Computed values

the aqueous conversion of [CoCl2(H2O)4] (octahedral, quartet) to [CoCl2(H2O)2] (tetrahedral, quartet), balanced by liquid water / r²SCAN-D4/SMD//B3LYP-D4 with no outer waters (remark: not checked against measurements) / ΔG°(25 °C): -1.1 kJ mol⁻¹
an adlayer of CO on Si/Ti-terminated C54-TiSi2(131) (axes a < b < c), 1.11 nm² cell / RPBE//rev-vdW-DF2 (remark: not checked against measurements) / E<sub>ads</sub> per adsorbate at 0.9 nm⁻² (average, negative = bound): -1.23 eV / E<sub>ads</sub> per adsorbate at 3.6 nm⁻² (average, negative = bound): -0.94 eV / E<sub>ads</sub> per adsorbate at 5.4 nm⁻² (average, negative = bound): -0.91 eV / E<sub>ads</sub> per adsorbate at 7.2 nm⁻² (average, negative = bound): -0.85 eV / E<sub>ads</sub> per adsorbate at 9.0 nm⁻² (average, negative = bound): -0.72 eV / E<sub>ads</sub> per adsorbate at 10.9 nm⁻² (average, negative = bound): -0.57 eV
gaseous Nb(NtBu), name: (tert-butylimido)niobium / ωB97M-V//ωB97X-D3(BJ) / multiplicity of the most stable spin state: 4
H at the Σ9 (114)[1-10] symmetric tilt grain boundary in bcc Mo, interstitial, 1.19 solute atoms per nm² / LAK + Landauer transport (remark: the same calculation in r2SCAN missed its lab check on pure metals' clean boundaries) / excess specific resistance relative to the clean boundary: -0.031 fΩ m² / areal resistance: 0.925 fΩ m² / mean electron reflection probability: 52.3 % / specific Landauer conductance (per unit area): 0.5651 ×10¹⁵ S/m²
freestanding (001) film of orthorhombic TiO<sub>2</sub> (brookite, space group Pbca) with a thickness of 6 cation layers, hkl in the 9.2 × 5.4 × 5.1 Å cell setting, 2 NH<sub>3</sub>/50 Å² adsorbed on each face / one-shot HSE06 on r²SCAN+rVV10 orbitals and geometries (remark: not checked against measurements; sensitive to the arrangement of H) / ionisation potential shift relative to the clean slab (measured from the bulk valence band maximum, averaged over the two faces): -1.31 eV
H_S in free-standing monolayer 1T-SnS<sub>2</sub> / rev-vdW-DF2 (remark: not checked against measurements) / zero-charge formation energy from gaseous H<sub>2</sub> and α-S: 1.86 eV
monoclinic HfO<sub>2</sub> (P2<sub>1</sub>/c, No. 14), Rh<sub>Hf</sub> center, total magnetization (μB): 0 for q = -1, 1 for q = -2 / HSE06 (remark: the carrier changes its orbital on the way; such barriers missed their lab check, and real ones can be far lower) / Marcus barrier for electron capture in charge state -1: 0.01 eV
hexagonal NbSi<sub>2</sub> (P6<sub>2</sub>22, No. 180), B<sub>Si</sub> center / LAK + defect scattering theory (remark: not checked against measurements) / orientationally averaged specific residual resistivity (dilute limit): 5.17 μΩ cm per at.%
reaction Ti(NH3)(Cp)* → Ti(Cp)* + NH3* on N/Ti-terminated TiN(100) / harmonic transition-state theory on optB88-vdW//rev-vdW-DF2 (remark: the same calculation in rev-vdW-DF2 missed its lab check on barriers; the saddle has no imaginary mode on a rigid slab) / 200 °C forward rate constant, log10(k/s⁻¹): 7.8 / 300 °C forward rate constant, log10(k/s⁻¹): 8.7 / 400 °C forward rate constant, log10(k/s⁻¹): 9.3 / common logarithm of the rate constant of the back reaction in s⁻¹ per site, at 300 °C and unit coverages: 9.8
a Si dangling bond (backed by two N and one O) near the interface of Si4O5N2 on Si(001), 1.9 Å into the amorphous Si4O5N2 from interface 1, total charge 0, reaction: Si-H + HCl → Si-Cl + H2 / HISS (remark: one path at one site in one model; not checked against measurements) / initial-state energy relative to the isolated neutral passivated site and gas-phase HCl: -0.02 eV / ΔE<sub>TS</sub> relative to a lone neutral passivated DB and HCl gas: 2.02 eV / energy of the reaction end point, taking the isolated charge-neutral passivated site plus HCl(g) as zero: -0.26 eV / reaction energy from isolated reactants to isolated products: -0.27 eV
Co/1T-ZrS<sub>2</sub> monolayer with one upper-face S monovacancy (one Co atom, no substrate), binding site reached from above, in-plane periodic sheet, 47 atoms per cell excluding the adatom / r²SCAN+rVV10 (remark: the spin state depends on the k-mesh) / highest occupied molecular orbital (HOMO) energy with respect to the vacuum on the atom's side of the sheet: -5.15 eV / lowest unoccupied eigenvalue aligned to the electrostatic vacuum potential on the atom's side: -5.05 eV
Ge-Cl bond breaking in Ge(OH)<sub>3</sub>-Cl (etch species: HF<sub>2</sub>⁻, solvent: water), associative pathway, 3 additional explicit waters, etchant concentration 1 mol/L / ωB97M-V/C-PCM//B3LYP-D4 (remark: this method missed its lab check) / ΔG(separated reactants → reactant complex) at 25 °C: 2.6 kJ mol⁻¹ / relative Gibbs energy of TS1 (Ge-F bond forming and H transfer, 25 °C, separated reactants taken as zero): 10.0 kJ mol⁻¹ / Gibbs free energy of the intermediate (adduct) relative to the separated reactants at 25 °C: -18.0 kJ mol⁻¹ / free energy of the second transition state (Ge–Cl bond breaking) relative to the isolated reactants at 25 °C: -13.2 kJ mol⁻¹ / ΔG of the product complex vs. separated reactants (25 °C): -33.9 kJ mol⁻¹